* gaseous TiEtCl⁻, quartet, rearranged, anion of: chloro(ethyl)titanium: ωB97M-V//ωB97X-D3(BJ) (remark: the doublet is spin-contaminated, so the true gap may differ much; a ground state's spin is unsure) doublet–quartet electronic energy gap (E_D − E_Q) 0.05 eV
* ordered inverse spinel zinc orthostannate [P4_122, no. 91], gold-on-zinc substitution, 4c Wyckoff site, 4 O neighbors, mean distance 1.99 Å: DD-RSH-CAM (remark: spin-orbit coupling matters here, and is left out; less sure for a partly filled d or f shell; the carriers may be the host's own; a charge may not be stable; the host's gap may be too wide; this method missed its lab check) (+3/+1) transition level above the valence band 1.64 eV, (+3/+1) transition level below the conduction band 3.14 eV
* CClBr + Cl⁺ dissociation channel of isolated CCl2Br⁺: ωB97M-V//ωB97X-D3(BJ) (remark: not checked against measurements) 0 K dissociation energy 7.99 eV
* initially unpassivated aluminum (111) surface with bromine adsorbed to an areal density of 3.6 atoms/nm², reaction Br(g) → Br(surface), 0.83 nm² surface cell: RPBE//r²SCAN+rVV10 (remark: r2SCAN+rVV10 missed its lab check) avg. reaction energy, zero to current coverage -2.53 eV
* diamond cubic Si [Fd-3m], Ga on Si's site next to Zn on Si's site, charge 0, spin 1/2, about Cs symmetry: r²SCAN on HSE06 geometries (remark: probably depends on the cell's size) net spin magnetization summed over all Ga sites 0.01 electrons, net spin magnetization summed over all Si sites 0.91 electrons, net spin magnetization summed over all Zn sites 0.08 electrons
* α-quartz SiO2 [P3221], Zr on Si's site next to interstitial H, charge +1, atom: O with 1 H at 0.99 Å, 1 Si at 1.70 Å and 1 Zr at 2.13 Å, 1.0 Å from the defect: r²SCAN ΔSCF (remark: such values missed their lab check) O 1s BE shift vs. pristine crystal 2.85 eV, initial-state contribution to the O 1s core-level shift relative to the perfect crystal 2.93 eV, ΔE_B(O 1s) due to final-state effects (vs. the pristine host) -0.08 eV
* antipolar orthorhombic (Pbca) Hf0.5Zr0.5O2 with Ca on 6.25% of the cation sites and W on 6.25% of the cation sites, stress-free, one quasi-random Hf14Zr14Ca2W2O64 cell: HSE06 on r²SCAN+rVV10 geometries (remark: not checked against measurements) energy difference from the polar Pca2_1 phase, E − E(Pca2_1) -8.1 meV per formula unit
* amorphous mixed oxide of indium, gallium and zinc in the atomic proportions 4:2:3, O atom (bonded to 2 In and 1 Ga; 2.91 Å from the defect) at an O vacancy holding two H (charge +2; as one H on metal and a hydroxyl; the missing O was bonded to 3 In; nearest metals In at 2.0 Å, In at 2.2 Å, In at 2.2 Å, Ga at 3.0 Å and Zn at 3.1 Å): DFT (r2SCAN) (remark: not checked against measurements; a learned potential made the glass; without the cell's charged background, about 0.2 eV higher per unit of positive charge; with the core hole its sign may differ) O 1s BE shift (initial state only) vs. mean O BE of the defect-free film -0.17 eV, change in the atom's initial-state O 1s binding energy on introducing the defect 0.23 eV
* CH3C(CH3)N* → CH3C(CH2)N* + H* on the Si-terminated CoSi2(111) surface: rev-vdW-DF2 (remark: this method missed its lab check) activation barrier relative to the adsorbed reactant 1.45 eV
* oxygen vacancy near the a-Al2O3/a-InGaZn4O7 interface, z = 0.1 Å into amorphous Al2O3, with z = 0 at interface 1: hybrid DFT (HSE06) (remark: one site in one model; a metastable level; this method missed its lab check) trap energy E_T − E_V for the +1/0 transition, with respect to the a-InGaZn4O7 valence band 2.24 eV
* single Ni adatom on a pseudomorphic Ni monolayer on Ru(0001): DFT-PBEsol (remark: it's partly embedded in the top layer; the added element's arrangement is assumed) shortest adatom–Ni bond length at the global-minimum site 2.17 Å, vertical distance above the outermost atom of the clean surface, at the minimum-energy site 0.59 Å, Bader charge q in the most favorable site -0.06 e, Hirshfeld spin moment (absolute value) of the adsorbed atom at its global-minimum adsorption site 0.40 μ_B
* amorphous InGaZnO4 of low density (5.24 g/cm³), In atom (bonded to 5 O; 3.49 Å from the defect) at an O vacancy (charge 0; the missing O was bonded to 2 In and 1 Ga; nearest metals In at 2.4 Å, In at 2.5 Å, Ga at 3.1 Å, Ga at 3.4 Å and In at 3.5 Å): DFT (r2SCAN) (remark: not checked against measurements; a learned potential made the glass; with the core hole its sign may differ) In 1s BE shift (initial state only) vs. mean In BE of the defect-free film 0.53 eV, change in the atom's initial-state In 1s binding energy on introducing the defect 0.25 eV
* self-trapped holes (a peroxide at charge +2) in amorphous In-Ga-Zn oxide (In:Ga:Zn = 10:1:1), on atoms within a few Å of an O site at the top of the valence band, originally bonded to Ga at 1.89 Å, In at 2.10 Å, In at 2.25 Å, In at 2.38 Å, Fermi level at the conduction band minimum, against the perfect film: HISS (remark: a learned potential made the glass; not checked against measurements, and a related check on crystals missed; a single hole may be bound too weakly; one site in one model) formation energy of the defect in the +1 charge state 2.14 eV
* AlN(10-10) passivated with a single NH2 on every outermost Al and a single H on every outermost N, etch step *Al + *NH2 + HF(g) + HF(g) → *Al-F + HF(g) + NH3(g) (HF turning NH2 into NH3, with a second HF as the proton's relay), 0.93 nm² surface cell: transition-state theory on r²SCAN+rVV10 (remark: not checked against measurements; a higher saddle may lie on the way; the saddle covers only a later part of the step) log₁₀ k at 25 °C (barrier crossing from the start of the path, k in s⁻¹) 3.3, log₁₀ k at 250 °C (barrier crossing from the start of the path, k in s⁻¹) 7.2, log₁₀ k at 600 °C (barrier crossing from the start of the path, k in s⁻¹) 9.3
* gallium arsenide (GaAs), pair made of a gallium vacancy and an arsenic vacancy, charge 0, atom: As with 4 Ga at 2.40 to 2.50 Å, 4.0 Å from the defect: HSE06 ΔSCF on r²SCAN geometries (remark: such values missed their lab check; one k-point can split like atoms by about 0.3 eV) As 3d BE shift vs. pristine crystal 0.32 eV
* a-In-Ga-O (cation ratio In:Ga = 3:1), O atom (neighbours Ga at 1.81 Å (which has 4 O), In at 2.06 Å (5 O), In at 2.37 Å (6 O); 2.35 Å from the defect) at interstitial H (charge -1; as H on metal; nearest metals In at 1.8 Å, In at 2.0 Å, Ga at 2.8 Å, In at 3.0 Å and Ga at 3.1 Å): HSE06 on r²SCAN geometries (remark: such values missed their lab check; a learned potential made the glass; usually not the lowest form at this charge) ¹⁷O NMR quadrupolar coupling parameter C_Q 5.03 MHz, electric-field-gradient (EFG) asymmetry η 0.72
* the aqueous cleavage of the Ga-P bond of Ga(OH)2(H2O)-PH2 (a cluster model of GaP) by HCl, 3 further explicit waters, etchant at 1 mol/L, its parts already together, a path on which the metal first binds the new group: r²SCAN-D4/SMD//B3LYP-D4 (remark: this method missed its lab check; includes the metal's uptake of water; the metal may hold too few waters) complexation free energy at 25 °C (reactant complex minus separated reactants) -29.5 kJ mol⁻¹, free energy of intermediate 1 (bond not yet cleaved, new ligand other than water bound to the metal) at 25 °C with respect to the separated reactants -54.9 kJ mol⁻¹, ΔG(separated reactants → TS2) at 25 °C with 3 H transfers in TS2 1.0 kJ mol⁻¹, Gibbs energy of the 2nd intermediate with respect to the infinitely separated reactants at 25 °C (bond retained, new group other than water coordinated to the metal) -34.7 kJ mol⁻¹, free energy of the product complex with respect to the isolated reactants at 25 °C -45.3 kJ mol⁻¹
* gas-phase reaction Hf(CH3O)(MeCp)2(CH3) + Si(NH2)4 → Hf(MeCp)2(CH3)(NH2) + Si(NH2)3(OCH3), second reactant: a molecular model of an amino group; surface modeled: silicon nitride: transition-state theory with Eckart tunneling on PBE0-D3(BJ)//ωB97X-D3(BJ) (remark: not checked against measurements) log₁₀ of the second-order rate constant (cm³ molecule⁻¹ s⁻¹) in the infinite-pressure limit at 100 °C -23.0, log₁₀ of the second-order rate constant (cm³ molecule⁻¹ s⁻¹) in the infinite-pressure limit at 200 °C -21.6, log₁₀ of the second-order rate constant (cm³ molecule⁻¹ s⁻¹) in the infinite-pressure limit at 300 °C -20.8, log₁₀ of the second-order rate constant (cm³ molecule⁻¹ s⁻¹) in the infinite-pressure limit at 400 °C -20.1
* monoclinic hafnium oxide, V_O, fourfold-coordinated O site, neutral, defect concentration 1×10²⁰ cm⁻³, directionally averaged: PBEsol (partly with r²SCAN force constants) + T-matrix and Boltzmann transport (remark: the same calculation in r2SCAN missed its lab check; the host's anharmonic force constants fit less well than usual; a lower structure may have been missed; this charge state may not be the stable one) decrease in the lattice contribution to the thermal conductivity at 300 K 5.8 %, additional thermal resistivity at 300 K 4.7 m K/kW
* CH3CCHCCH2 adsorbed on Al/Co-terminated CoAl(110): r²SCAN+rVV10//rev-vdW-DF2 (remark: the same calculation in rev-vdW-DF2 missed its lab check; the slab's lower magnetic state isn't used) formation energy relative to CH4(g) and H2(g) 4.90 eV
* an O vacancy with added F near the interface of amorphous SiO2 on amorphous InGaZnO4, 2.2 Å into the amorphous InGaZnO4 from interface 1: hybrid DFT (HSE06) (remark: one site in one model; shallow levels aren't counted) stable charge state across the a-InGaZnO4 band gap 1 e
* Si2N2O [Cmc21], B on Si's site next to a vacancy of N, charge -1, spin 1/2, about C1 symmetry, nucleus: Si with 1 O at 1.68 Å, 2 N at 1.81 to 1.83 Å and 1 Si at 2.48 Å, 2.92 Å from the atom with the most spin: r²SCAN on HSE06 geometries (remark: this charge is never the stable one; the isotropic part lacks core polarization) ²⁹Si isotropic hyperfine coupling constant -166 MHz, anisotropic part b of the silicon-29 hyperfine interaction (where A∥ = a + 2b) -20.8 MHz
* the gas-phase dissociation PHEt → PH + C2H5: ωB97M-V//ωB97X-D3(BJ) (remark: not checked against measurements) bond dissociation energy (BDE) at 0 K 2.80 eV
* Ir(111) (clean surface), Zn atom (in C2H5Zn; bonded to C, and to 3 Ir of the surface) of reacted ZnEt2 (split into C2H5Zn (on Ir) and C2H5 (on Ir)), adsorbate coverage of 0.98 per nm²: RPBE ΔSCF on r²SCAN+rVV10 geometries (remark: its lab check passed, but had no case like this; its calibration, in a metal, may not carry over; other products may be lower) Zn 2p3/2 XPS peak position on a Fermi-referenced binding-energy scale calibrated with one measured line 1020.78 eV